Crystal  System  Method  Remark  Quadrupole coupling C_Q of ⁷¹Ga [MHz]  Field-gradient asymmetry η
low-density a-InGaZnO<sub>4</sub> model with ρ = 4.75 g·cm⁻³  Ga atom (bonded to 4 O; 3.39 Å from the defect) at interstitial H (charge -1; as a hydroxyl; nearest metals Ga at 2.4 Å, Zn at 2.6 Å, In at 2.8 Å, Zn at 3.3 Å and Zn at 3.4 Å)  r²SCAN  such values missed their lab check; a learned potential made the glass; metals trap two of the electrons, and in HSE06 such forms are almost never as stable as charge +1; includes a lasting rearrangement of the glass  17.1  0.22